Simulation summary

Compound	Symmetry	System	Theory	Remark	Result
(100)-oriented HfWNi₄ surface	C2/m	3.9 Å thick film	PBEsol	-	mean distance to the nearest neighbour 2.509 Å; distance between the film's outermost nuclei 2.656 Å; shortest distance between two atoms 2.464 Å
Nb2Cd3Sb2P2	Cmm2	-	LDA	doubtful: it includes the strain energy of another functional's geometry	energy of mixing from Nb2Cd3P4 and Nb2Cd3Sb4 in the P-43m structure -26.76 meV/atom